First-principles data

Within r2SCAN+U (on a learned potential's structures, which DFT didn't relax again where its forces were small, with any size correction from that potential's own relaxations), Ba4Cu3O7 (barium copper oxide) [I-43m, no. 217] (ion: O, by: vacancy, directions: 3) (remark: here with no correction for the supercell's size) is found to have an activation barrier for oxygen vacancy migration in three dimensions of 0.52 eV.
Within r2SCAN+U (on a learned potential's structures, which DFT didn't relax again where its forces were small, with any size correction from that potential's own relaxations), T′-lanthanum cuprate [I4/mmm, no. 139] (ion: O, by: vacancy, directions: 3) is found to have an activation barrier for oxygen vacancy migration in three dimensions of 1.80 eV.
Within r2SCAN+U (on a learned potential's structures, which DFT didn't relax again where its forces were small, with any size correction from that potential's own relaxations), Ce9Cu2O20 (cerium copper oxide) [I41/a, no. 88] (ion: O, by: vacancy, directions: 3) (remark: here with no correction for the supercell's size) is found to have an activation barrier for oxygen vacancy migration in three dimensions of 0.58 eV.
Within r2SCAN (on a learned potential's structures, which DFT didn't relax again where its forces were small, with any size correction from that potential's own relaxations), rhombohedral potassium niobium oxide [R3m, no. 160] (ion: O, by: vacancy, directions: 3) is found to have an activation barrier for oxygen vacancy migration in three dimensions of 0.75 eV.
Within r2SCAN+U (on a learned potential's structures, which DFT didn't relax again where its forces were small, with any size correction from that potential's own relaxations), BaCuO2 (barium cuprate) [P42/mmc, no. 131] (ion: O, by: vacancy, directions: 3) (remark: here with no correction for the supercell's size) is found to have an activation barrier for oxygen vacancy migration in three dimensions of 0.75 eV.
TlNbO3 [R3m] (ion: O, by: vacancy, directions: 3) was studied in r2SCAN (on a learned potential's structures, which DFT didn't relax again where its forces were small, with any size correction from that potential's own relaxations), where its activation barrier for oxygen vacancy migration in three dimensions equals 0.40 eV.
ZnNi4O5 (zinc nickel oxide) [C2/m, no. 12] was studied in r2SCAN+U (on a learned potential's structures, which DFT didn't relax again where its forces were small, with any size correction from that potential's own relaxations) (remark: here with no correction for the supercell's size), where its activation barrier for oxygen vacancy migration in three dimensions equals 2.61 eV.
orthorhombic LaFeO3 [Pnma] (ion: O, by: vacancy, directions: 3) was studied in r2SCAN (on a learned potential's structures, which DFT didn't relax again where its forces were small, with any size correction from that potential's own relaxations), where its activation barrier for oxygen vacancy migration in three dimensions equals 0.54 eV.